Within r²SCAN, tetragonal AuBi in I4/m is found to have a theoretical bandgap energy of 0.00 eV.
hexagonal Cu$_{2}$Ni$_{7}$ in P-62m was studied in PBEsol, where its V/N equals 10.7 Å³/atom.